Within r2SCAN+rVV10, Au3Pt3Te8 (#166) is found to have a volume-normalized absorption cross section of a small nanosphere in water (400–700 nm) of 17 μm²/μm³ and a volume-normalized absorption cross section of a small nanosphere in water (700–1350 nm) of 6.5 μm²/μm³.

Within r2SCAN+rVV10, Rb2Y2UTe6 (C2/m) is found to have an E(VB) − E(VB−1) in the spin channel of the valence-band maximum of 0.00 eV.

Within r²SCAN, GaCr4C2P (#187) is found to have a V/N of 11.5 Å3/atom.

Pd2V5Ti (#115) was studied in r²SCAN, where its real relative permittivity (n² − k²) at 633 nm equals -10 and its ε2 at 633 nm equals 32.

Within r2SCAN+rVV10, CuSbS3 (#148) is found to have an energy above the hull (EAH) of 38 meV per atom, an energy of cohesion of 3.48 eV/atom, a mass per unit volume of 4.52 g cm⁻³ and a formation energy per atom including spin-orbit coupling of -0.242 eV/atom.

Within r²SCAN, Al2Au2Sr (#139) (remark: metallic, and in good metals electrons carry most of the heat) is found to have a Wiedemann–Franz estimate of κe at T = 300 K of 45 W/m·K, a Pugh ratio (K/G) of 3.52, a longitudinal sound velocity vL of 3.51 km s⁻¹, a shear-wave speed cs of 1.59 km s⁻¹, a mean acoustic wave velocity of 1.80 km s⁻¹, a Debye temp. of 191 K and a minimum lattice thermal conductivity of 0.48 W/m·K.

Within r²SCAN, Rh3BaSi2 (#74) is found to have a ρλ figure of merit along the worst transport axis of 44.6 ×10⁻¹⁶ Ω m².

Zn2Ni3Ti (#123) was studied in r²SCAN, where its formation energy from the elements equals -0.30 eV/atom.

Within r²SCAN, Au5Cu2Pd5 (#12) is found to have a V/N of 15.5 Å3/atom.

MnOF2 (#14) was studied in r2SCAN+U, where its abs(CQ) for O equals 11.2 MHz and its highest-frequency O NQR line equals 3.28 MHz.

Mg2Y3La (#123) was studied in r²SCAN, where its La 5d projected DOS at the Fermi level (states/eV per La atom) equals 1.37, its La 4f projected DOS at the Fermi level (states/eV per La atom) equals 0.11 and its Y 4d projected DOS at the Fermi level (states/eV per Y atom) equals 1.11.

In2TeCl (Pmmn) was studied in r2SCAN+rVV10, where its reflectance dip wavelength equals 410 nm and its minimum reflectance of the dip equals 34 %.

MnNi2SbO6 (#1) was studied in r2SCAN+U, where its per-atom electron population of the occupied Sb(5p) states equals 1.1, its centroid of the occupied Sb 5p PDOS (E_VBM = 0) equals -5.80 eV, its per-atom electron population of the occupied O(2p) states equals 5.1 and its centroid of the occupied O 2p PDOS (E_VBM = 0) equals -3.65 eV.

Within r²SCAN, Sn4PtRh3Ca2 (#115) is found to have a reflectance at 450 nm of 44 %, a reflectance at 550 nm of 52 %, a reflectance at 633 nm of 60 % and a reflectance at 650 nm of 62 %.

Within r²SCAN, Nb4PdS8 (#194) is found to have a stiffness coefficient c11 of 194 GPa, a stiffness coefficient c12 of 74.3 GPa, a stiffness coefficient c13 of 31.1 GPa, a stiffness coefficient c33 of 111 GPa and a stiffness coefficient c44 of 20.9 GPa.

FeMn2Sr3O9 (#164) was studied in HSE06, where its computed E_gap equals 0.00 eV.